Calculated properties

When layered hexagonal (held flat) Ga0.75Sc0.25N with compensating vacancies on 2.08% of the cation sites and compensating vacancies on 2.08% of the N sites (fully relaxed, single Ga35Sc12N47 SQS) is calculated with HSE06 on r²SCAN+rVV10 geometries (remark: not checked against measurements), the ΔE_VBM with respect to the wurtzite phase (aligned at anion sites) is 0.19 eV and the conduction-band offset relative to the wurtzite phase, aligned at the anions is -0.23 eV.

When AlN, layered hexagonal, buckling suppressed by constraint, cation-site dopants Zn (4.17%) and V (2.08%) (fully relaxed, single Al45Zn2VN48 SQS) is calculated with HSE06 on r²SCAN+rVV10 geometries (remark: not checked against measurements), the ΔE_VBM with respect to the wurtzite phase (aligned at anion sites) is 0.84 eV and the conduction-band offset relative to the wurtzite phase, aligned at the anions is -0.15 eV.

When AlN, layered hexagonal, buckling suppressed by constraint, cation-site dopants Zn (16.7%) and Ta (8.33%) (fully relaxed, single Al36Zn8Ta4N48 SQS) is calculated with HSE06 on r²SCAN+rVV10 geometries (remark: not checked against measurements), the ΔE_VBM with respect to the wurtzite phase (aligned at anion sites) is 0.51 eV and the conduction-band offset relative to the wurtzite phase, aligned at the anions is -0.42 eV.

We ran HSE06 on r²SCAN+rVV10 geometries on layered hexagonal (held flat) GaN with Sr on 8.33% of the cation sites and Ti on 8.33% of the cation sites (stress-free, one quasi-random Ga40Sr4Ti4N48 cell) (remark: not checked against measurements) and found that its ΔE_VBM with respect to the wurtzite phase (aligned at anion sites) is 0.28 eV and its conduction-band offset relative to the wurtzite phase, aligned at the anions is -0.11 eV.

We ran HSE06 on r²SCAN+rVV10 geometries on Ga-doped zinc-blende Al0.83Sc0.17N (50% of cations replaced) (fully relaxed, single Ga24Al16Sc8N48 SQS) (remark: not checked against measurements) and found that its ΔE_VBM with respect to the wurtzite phase (aligned at anion sites) is -0.15 eV and its conduction-band offset relative to the wurtzite phase, aligned at the anions is -0.19 eV.

When Er-substituted AlN in the layered hexagonal phase, kept flat, with Er at 25% cation-site occupancy (fully relaxed, single Al36Er12N48 SQS) is calculated with HSE06 on r²SCAN+rVV10 geometries (remark: not checked against measurements; 4f levels left out), the ΔE_VBM with respect to the wurtzite phase (aligned at anion sites) is 1.15 eV and the conduction-band offset relative to the wurtzite phase, aligned at the anions is -0.33 eV.

We ran HSE06 on r²SCAN+rVV10 geometries on Ca/Ge co-doped rocksalt AlN with 8.33% Ca and 8.33% Ge on the cation sites (fully relaxed, single Al40Ca4Ge4N48 SQS) (remark: not checked against measurements) and found that its ΔE_VBM with respect to the wurtzite phase (aligned at anion sites) is 0.15 eV and its conduction-band offset relative to the wurtzite phase, aligned at the anions is 0.34 eV.

We ran HSE06 on r²SCAN+rVV10 geometries on rock salt AlN with Zn on 8.33% of the cation sites and V on 4.17% of the cation sites (stress-free, one quasi-random Al42Zn4V2N48 cell) (remark: not checked against measurements) and found that its ΔE_VBM with respect to the wurtzite phase (aligned at anion sites) is 0.79 eV and its conduction-band offset relative to the wurtzite phase, aligned at the anions is -0.67 eV.

We ran HSE06 on r²SCAN+rVV10 geometries on hexagonal Al0.67Sc0.33N (layered, basal planes fixed flat) with site occupancies of 8.33% Be (cation) and 8.33% O (anion) (fully relaxed, single Al28Sc16Be4N44O4 SQS) (remark: not checked against measurements) and found that its ΔE_VBM with respect to the wurtzite phase (aligned at anion sites) is 1.02 eV and its conduction-band offset relative to the wurtzite phase, aligned at the anions is -0.39 eV.

We ran HSE06 on r²SCAN+rVV10 geometries on Zn/Ti co-doped rocksalt GaN with 25% Zn and 25% Ti on the cation sites (fully relaxed, single Ga24Zn12Ti12N48 SQS) (remark: not checked against measurements) and found that its ΔE_VBM with respect to the wurtzite phase (aligned at anion sites) is 0.03 eV and its conduction-band offset relative to the wurtzite phase, aligned at the anions is -0.29 eV.

We ran HSE06 on r²SCAN+rVV10 geometries on zinc blende Al0.67Sc0.33N with O on 6.25% of the anion sites and compensating vacancies on 2.08% of the cation sites (fully relaxed, single Al31Sc16N45O3 SQS) (remark: not checked against measurements) and found that its ΔE_VBM with respect to the wurtzite phase (aligned at anion sites) is 0.61 eV and its conduction-band offset relative to the wurtzite phase, aligned at the anions is -0.71 eV.

When Sc-doped zinc-blende AlN (16.7% of cations replaced) (fully relaxed, single Al40Sc8N48 SQS) is calculated with HSE06 on r²SCAN+rVV10 geometries (remark: not checked against measurements), the ΔE_VBM with respect to the wurtzite phase (aligned at anion sites) is -0.23 eV and the conduction-band offset relative to the wurtzite phase, aligned at the anions is -1.04 eV.

When Gd-substituted Ga0.75Sc0.25N in the layered hexagonal phase, kept flat, with Gd at 2.08% cation-site occupancy (fully relaxed, single Ga35Sc12GdN48 SQS) is calculated with HSE06 on r²SCAN+rVV10 geometries (remark: not checked against measurements; 4f levels left out), the ΔE_VBM with respect to the wurtzite phase (aligned at anion sites) is 0.83 eV and the conduction-band offset relative to the wurtzite phase, aligned at the anions is -0.09 eV.

When rock salt AlN with B on 12.5% of the cation sites and Y on 12.5% of the cation sites (stress-free, one quasi-random Al36B6Y6N48 cell) is calculated with HSE06 on r²SCAN+rVV10 geometries (remark: not checked against measurements), the ΔE_VBM with respect to the wurtzite phase (aligned at anion sites) is -0.02 eV and the conduction-band offset relative to the wurtzite phase, aligned at the anions is 0.14 eV.

When Ga-doped zinc-blende Al0.75Sc0.25N (8.33% of cations replaced) (fully relaxed, single Al32Sc12Ga4N48 SQS) is calculated with HSE06 on r²SCAN+rVV10 geometries (remark: not checked against measurements), the ΔE_VBM with respect to the wurtzite phase (aligned at anion sites) is -0.17 eV and the conduction-band offset relative to the wurtzite phase, aligned at the anions is -0.81 eV.

We ran HSE06 on r²SCAN+rVV10 geometries on halite-type Al0.67Sc0.33N with indium replacing 2.08% of the host cations (fully relaxed, single Al31Sc16InN48 SQS) (remark: not checked against measurements) and found that its ΔE_VBM with respect to the wurtzite phase (aligned at anion sites) is 1.11 eV and its conduction-band offset relative to the wurtzite phase, aligned at the anions is -0.92 eV.

We ran HSE06 on r²SCAN+rVV10 geometries on rock salt AlN with Mg on 12.5% of the cation sites and Sn on 12.5% of the cation sites (stress-free, one quasi-random Al36Mg6Sn6N48 cell) (remark: not checked against measurements) and found that its ΔE_VBM with respect to the wurtzite phase (aligned at anion sites) is -0.17 eV and its conduction-band offset relative to the wurtzite phase, aligned at the anions is 1.38 eV.

We ran HSE06 on r²SCAN+rVV10 geometries on Y-substituted GaN in the layered hexagonal phase, kept flat, with Y at 25% cation-site occupancy (fully relaxed, single Ga36Y12N48 SQS) (remark: not checked against measurements) and found that its ΔE_VBM with respect to the wurtzite phase (aligned at anion sites) is 0.71 eV and its conduction-band offset relative to the wurtzite phase, aligned at the anions is -0.14 eV.

When halite-type GaN with scandium replacing 25% of the host cations (fully relaxed, single Ga36Sc12N48 SQS) is calculated with HSE06 on r²SCAN+rVV10 geometries (remark: not checked against measurements), the ΔE_VBM with respect to the wurtzite phase (aligned at anion sites) is 0.63 eV and the conduction-band offset relative to the wurtzite phase, aligned at the anions is -0.15 eV.

We ran HSE06 on r²SCAN+rVV10 geometries on Mg/Hf co-doped rocksalt GaN with 4.17% Mg and 4.17% Hf on the cation sites (fully relaxed, single Ga44Mg2Hf2N48 SQS) (remark: not checked against measurements) and found that its ΔE_VBM with respect to the wurtzite phase (aligned at anion sites) is 0.21 eV and its conduction-band offset relative to the wurtzite phase, aligned at the anions is -1.03 eV.

We ran HSE06 on r²SCAN+rVV10 geometries on zinc blende Al0.67Sc0.33N with Gd on 8.33% of the cation sites (stress-free, one quasi-random Al28Sc16Gd4N48 cell) (remark: not checked against measurements; 4f levels left out) and found that its ΔE_VBM with respect to the wurtzite phase (aligned at anion sites) is -0.01 eV and its conduction-band offset relative to the wurtzite phase, aligned at the anions is -0.61 eV.

We ran HSE06 on r²SCAN+rVV10 geometries on halite-type Al0.83Sc0.17N with lutetium replacing 8.33% of the host cations (fully relaxed, single Al36Sc8Lu4N48 SQS) (remark: not checked against measurements) and found that its ΔE_VBM with respect to the wurtzite phase (aligned at anion sites) is 1.23 eV and its conduction-band offset relative to the wurtzite phase, aligned at the anions is -0.91 eV.

When Lu-doped zinc-blende Al0.67Sc0.33N (16.7% of cations replaced) (fully relaxed, single Al24Sc16Lu8N48 SQS) is calculated with HSE06 on r²SCAN+rVV10 geometries (remark: not checked against measurements), the ΔE_VBM with respect to the wurtzite phase (aligned at anion sites) is -0.18 eV and the conduction-band offset relative to the wurtzite phase, aligned at the anions is -0.61 eV.

When Nd-doped zinc-blende AlN (25% of cations replaced) (fully relaxed, single Al36Nd12N48 SQS) is calculated with HSE06 on r²SCAN+rVV10 geometries (remark: not checked against measurements; 4f levels left out), the ΔE_VBM with respect to the wurtzite phase (aligned at anion sites) is -0.07 eV and the conduction-band offset relative to the wurtzite phase, aligned at the anions is -0.02 eV.

We ran HSE06 on r²SCAN+rVV10 geometries on Zn/O co-substituted B1-Al0.75Sc0.25N (Zn on 4.17% of cation sites, O on 4.17% of anion sites) (fully relaxed, single Al34Sc12Zn2N46O2 SQS) (remark: not checked against measurements) and found that its ΔE_VBM with respect to the wurtzite phase (aligned at anion sites) is 0.81 eV and its conduction-band offset relative to the wurtzite phase, aligned at the anions is -0.59 eV.

When La-doped zinc-blende AlN (8.33% of cations replaced) (fully relaxed, single Al44La4N48 SQS) is calculated with HSE06 on r²SCAN+rVV10 geometries (remark: not checked against measurements), the ΔE_VBM with respect to the wurtzite phase (aligned at anion sites) is -0.44 eV and the conduction-band offset relative to the wurtzite phase, aligned at the anions is -0.11 eV.

We ran HSE06 on r²SCAN+rVV10 geometries on Zn-Zr codoped zincblende GaN with 8.33% and 8.33% of the cations replaced, respectively (fully relaxed, single Ga40Zn4Zr4N48 SQS) (remark: not checked against measurements) and found that its ΔE_VBM with respect to the wurtzite phase (aligned at anion sites) is 0.15 eV and its conduction-band offset relative to the wurtzite phase, aligned at the anions is -0.16 eV.

When halite-type Al0.67Sc0.33N with gallium replacing 33.3% of the host cations (fully relaxed, single Sc16Al16Ga16N48 SQS) is calculated with HSE06 on r²SCAN+rVV10 geometries (remark: not checked against measurements), the ΔE_VBM with respect to the wurtzite phase (aligned at anion sites) is 0.83 eV and the conduction-band offset relative to the wurtzite phase, aligned at the anions is -0.69 eV.

We ran HSE06 on r²SCAN+rVV10 geometries on Mg/O co-substituted B1-GaN (Mg on 8.33% of cation sites, O on 8.33% of anion sites) (fully relaxed, single Ga44Mg4N44O4 SQS) (remark: not checked against measurements) and found that its ΔE_VBM with respect to the wurtzite phase (aligned at anion sites) is 0.21 eV and its conduction-band offset relative to the wurtzite phase, aligned at the anions is -0.82 eV.

When B-substituted Al0.75Sc0.25N in the layered hexagonal phase, kept flat, with B at 12.5% cation-site occupancy (fully relaxed, single Al30Sc12B6N48 SQS) is calculated with HSE06 on r²SCAN+rVV10 geometries (remark: not checked against measurements), the ΔE_VBM with respect to the wurtzite phase (aligned at anion sites) is 0.30 eV and the conduction-band offset relative to the wurtzite phase, aligned at the anions is -0.09 eV.

When Mg/Ti co-doped rocksalt Al0.67Sc0.33N with 8.33% Mg and 8.33% Ti on the cation sites (fully relaxed, single Al24Sc16Ti4Mg4N48 SQS) is calculated with HSE06 on r²SCAN+rVV10 geometries (remark: not checked against measurements), the ΔE_VBM with respect to the wurtzite phase (aligned at anion sites) is 0.72 eV and the conduction-band offset relative to the wurtzite phase, aligned at the anions is -0.70 eV.

When rock salt Al0.75Sc0.25N with Zn on 2.08% of the cation sites and Si on 2.08% of the cation sites (stress-free, one quasi-random Al34Sc12SiZnN48 cell) is calculated with HSE06 on r²SCAN+rVV10 geometries (remark: not checked against measurements), the ΔE_VBM with respect to the wurtzite phase (aligned at anion sites) is 0.91 eV and the conduction-band offset relative to the wurtzite phase, aligned at the anions is -0.72 eV.